DFT results

1. hydroxylated monoclinic HfO2(-111) surface (2.3 terminal OH/nm², 2.3 bridging OH/nm²), surface Hf atom (bonded to 5 O, and to Cl of the adsorbate; 1.6 Å below the adsorbate-free surface's top heavy atom) beside intact adsorbed WCl6, coverage 0.76 × 10¹⁴ cm⁻²: HSE06 ΔSCF on r²SCAN+rVV10 geometries (remark: its lab check passed, but had no case like this; its calibration, in a metal, may not carry over; at best metastable, as a reacted form is lower; a bond of the surface opens; less sure for a transition metal in a compound) binding energy Eb of the hafnium 4f7/2 level with respect to the vacuum level of the surface without adsorbates (calibrated to one measured line) 21.51 eV